Calculated properties

| crystal | symmetry | system | method | remark | result |
|---|---|---|---|---|---|
| Ga4AlPSb4 | R3m | Zn substituting for Ga (site 3 of 4), 1 in 12 | PBEsol | doubtful: it relaxed to a cell whose proportions differ from the given one's by over 8% | density of states within about 0.4 eV of the Fermi level 0.143 states/eV per atom |
| A15 Mo3Si | Pm-3n | Hf substituting for Mo, 8.33% Hf | PBEsol | - | density of states within about 0.4 eV of the Fermi level 0.473 states/eV per atom |
| Sr2Ag3InGa4 | P-4m2 | neutral indium self-interstitial (In_i), 30-atom cell | rev-vdW-DF2 | - | density of states within about 0.4 eV of the Fermi level 0.393 states/eV per atom |
| Fe2IrCo2NiGa2 | P-4m2 | neutral iridium vacancy (VIr), 32-atom cell | PBEsol | - | density of states within about 0.4 eV of the Fermi level 0.718 states/eV per atom; spin polarisation near the Fermi level -36.36 %; net spin moment of the cell 32.64 μB; largest spin moment on one atom 2.773 μB |
| ScTiNi4Ga2 | P-6m2 | neutral nickel vacancy (VNi) (next to 3 Ga, 4 Ni, 3 Sc and 1 Ti), 32-atom cell | HSE06 | - | density of states within about 0.4 eV of the Fermi level 0.465 states/eV per atom |
| YPt2B2C (yttrium platinum borocarbide) | I4/mmm | - | AM05 | - | density of states within about 0.4 eV of the Fermi level 0.317 states/eV per atom |
| Sc2Al3SiGe | Cm | - | BEEF-vdW | - | density of states within about 0.4 eV of the Fermi level 0.316 states/eV per atom; energy of mixing from Sc2Al3Ge2 and Sc2Al3Si2 in the C2/m structure 5.406 meV/atom |
| Ti2Pt3Ni3 | Pmmm | - | r²SCAN | doubtful: the average over energy may be far from the value at the Fermi level itself, and can even change the other way | density of states within about 0.4 eV of the Fermi level 0.532 states/eV per atom |
| Ta4AuC2P | P-6m2 | - | r²SCAN | - | density of states within about 0.4 eV of the Fermi level 0.350 states/eV per atom |
| Y2ScAs2 | P4/mbm | antimony at the arsenic position (SbAs), 1 in 12 | PBEsol | - | density of states within about 0.4 eV of the Fermi level 0.747 states/eV per atom |
| SrIn5 | F-43m | silver at the indium position (AgIn) (6-fold site), 1 in 20 | HSE06 | doubtful | density of states within about 0.4 eV of the Fermi level 0.429 states/eV per atom |
| Ni4TiSi3 | Cmm2 | - | PBEsol | - | density of states within about 0.4 eV of the Fermi level 0.502 states/eV per atom |
| Mo2V2S5Se3 | Pm | neutral vanadium vacancy (Vac_V) (next to 1 S and 5 Se), 24-atom cell | vdW-DF2 | doubtful: the cell, or its vacuum, may be too small for this result | density of states within about 0.4 eV of the Fermi level 0.383 states/eV per atom |
| Sc3Rh4Ga | R-3m | neutral gallium vacancy (VGa), 32-atom cell | r²SCAN | - | density of states within about 0.4 eV of the Fermi level 0.304 states/eV per atom |
| TiRuNiAl | F-43m | - | r²SCAN | - | density of states within about 0.4 eV of the Fermi level 0.664 states/eV per atom |
| PtPd3Ni4Si8 | Pm | - | r²SCAN | - | density of states within about 0.4 eV of the Fermi level 0.257 states/eV per atom |
| Ag16Al15Sn | R3m | - | r2SCAN+D3(BJ) | doubtful | density of states within about 0.4 eV of the Fermi level 0.258 states/eV per atom |
| Mn3Co | Pm-3m | - | HSE06 | doubtful | density of states within about 0.4 eV of the Fermi level 0.726 states/eV per atom |
| La2AgAu3Sn4 | P-4m2 | neutral gold-on-lanthanum antisite defect (AuLa), 30-atom cell | optPBE-vdW | - | density of states within about 0.4 eV of the Fermi level 0.397 states/eV per atom |
| Sr5InGa5 | P-6m2 | - | WC | - | density of states within about 0.4 eV of the Fermi level 0.544 states/eV per atom |
| β-Cr2N | P-31m | As substituting for N (site 1 of 2), 16.7% As | r²SCAN | - | density of states within about 0.4 eV of the Fermi level 0.916 states/eV per atom |
| B2 RhAl | Pm-3m | Nb substituting for Al, 1 in 16 | r²SCAN | - | density of states within about 0.4 eV of the Fermi level 0.441 states/eV per atom |
| Cu3Au-type PtCu3 | - | - | rVV10 | - | density of states within about 0.4 eV of the Fermi level 0.506 states/eV per atom |
| Nb5Cu4Si4 | I4/m | Ag substituting for Cu, 1 in 12 | LDA | - | density of states within about 0.4 eV of the Fermi level 0.350 states/eV per atom |